DFT results

In3Ga2As5 (#8), neutral indium-on-arsenic antisite defect (site 5 of 5), supercell size: 30 atoms, reference: pure elements | DFT-LDA (remark: doubtful: it includes the strain energy of another functional's geometry) | formation energy 1.64 eV